Computed values

At the LAK on r2SCAN geometries level, an O atom (bonded to 1 In, 1 Ga and 1 Zn; 2.92 Å from the defect) at an O vacancy holding two H (charge 0; as two H on metals; the missing O was bonded to 1 In, 1 Ga and 2 Zn; nearest metals Ga at 1.8 Å, Zn at 2.1 Å, In at 2.4 Å, Zn at 2.6 Å and Ga at 3.3 Å) in amorphous In-Ga-Zn oxide (In:Ga:Zn = 1:1:4) (remark: such values missed their lab check; a learned potential made the glass) shows a C_Q(¹⁷O) of 4.68 MHz.